DFT results

Compound & Symmetry & Case & Theory & Remark & Result & measured \\
\hline
Mg3Y3PdGa2 & P31m & La substituting for Y, 1 in 9 & GGA-PBEsol & - & density of states within about 0.4 eV of the Fermi level 0.737 states/eV per atom & - \\
Zn2Ge3O8 & - & (100)-oriented slab, roughly 10 angstroms thick, using the ordered phase's crystallographic axes, outermost zinc atoms replaced by magnesium & r²SCAN & - & ionization potential 5.5 eV & - \\
barium orthogermanate & P2_1/m & neutral vacancy on the barium sublattice (6-fold site), 28-atom supercell & vdW-DF & - & calculated widest gap near the Fermi level 3.565 eV; calculated gap between filled and empty levels 3.565 eV & - \\
NaLi3Mn2Br4Cl4 & Pm & - & LDA & doubtful: it includes the strain energy of another functional's geometry & energy of mixing from Li2MnBr2Cl2 and Na2MnBr2Cl2 in the Pmm2 structure -0.762 meV/atom & - \\
Ba2Ag4Zn3Ga & C222 & lithium-for-silver substitution (site 1 of 3), 1 out of 12 & r2SCAN+SOC & - & density of states within about 0.4 eV of the Fermi level 0.503 states/eV per atom & - \\
Hf2Pd9Sn & P4/mmm & tantalum-for-hafnium substitution, 1 out of 4 & r²SCAN & - & density of states within about 0.4 eV of the Fermi level 0.293 states/eV per atom & - \\
YScN2 & Pmmm & neutral vacancy on the scandium sublattice (site 2 of 2), 24-atom supercell & TASK & doubtful: the moment doesn't fit the electron count, so bands are partly filled on this k-mesh & calculated widest gap near the Fermi level 1.000 eV; calculated gap between filled and empty levels 0.000 eV & - \\
Mg3Y3RhPd2 & P-62m & - & GGA-PBEsol & - & energy of formation -0.6 eV per atom & - \\
TiIrSi & P31m & neutral titanium antisite on the iridium site, 27-atom supercell & PBEsol+DMFT & - & largest lasting moment of a d shell in the paramagnet 0.181 μB; largest instantaneous moment of a d shell 1.639 μB & - \\
La6IrO12 & R-3 & neutral La interstitial, 38-atom cell, from the pure elements & r²SCAN & doubtful: the run may have ended in a false, metastable or unconverged electronic or spin state & defect formation energy -3.6 eV & - \\
BaMo2F8(010) slab & Immm & 4.2 Å thick film & WC & not the ground state & electron affinity 3.7 eV & - \\
In5Cl3I2 & C2/m & (010) surface, 4.8 Å film & LDA & - & calculated smallest direct gap 2.719 eV & - \\
TiVCoAl & F-43m & - & GGA-PBEsol & without LO-TO splitting & top optical phonon 348 cm⁻¹ & - \\
TeSe2 & C2 & aluminum-for-tellurium substitution, 1 out of 8 & LDA & doubtful: it includes the strain energy of another functional's geometry & substitution energy -1.4 eV & - \\
TaNbO5 & Cm & - & OFR2 & doubtful: it relaxed to a cell whose proportions differ from the given one's by over 8% & volume 17 Å³ per atom & - \\
MgYAu4Zn2 & R-3m & lutetium-for-yttrium substitution, 1 out of 4 & r2SCAN+D3(BJ)-ATM & - & density of states within about 0.4 eV of the Fermi level 0.343 states/eV per atom & - \\
Ni6SnTe2(100) slab & I4mm & 5.6 Å thick film & GGA-PBEsol & - & surface energy 1.3 J/m² & - \\
Zr2Ti2CrN5 & I4mm & (110) surface, 4.4 Å film & HSE06 & not the ground state; doubtful: it includes the strain energy of another functional's geometry & surface energy 1.3 J/m² & - \\
Ce2N2Se & P-3m1 & - & HSE12s & - & calculated band gap 2.1 eV & - \\
Rb2NaMnH6 & P-3m1 & - & r²SCAN & doubtful: differences from other cells or methods may come from unequal k-meshes, smearings or other settings & largest spin moment on one atom 1.708 μB & - \\
Ti3Te & Pm-3m & - & r²SCAN & - & density of states within about 0.2 eV of the Fermi level 1.228 states/eV per atom & - \\
Co2FeGe & Pm-3m & - & MS-PBEl & - & net moment 1.5 μB per atom & Co2FeGe (L2_1, Fm-3m): saturation moment per atom 1.43 μB \\
Y2VIr3 & R-3m & tantalum-for-vanadium substitution, 1 out of 4 & PET-OMAD-S (machine-learned potential) & - & substitution energy -0.2 eV & - \\
ScV2Ga4 & I4/mmm & - & LDA & doubtful: it includes the strain energy of another functional's geometry & energy of formation -0.5 eV per atom & - \\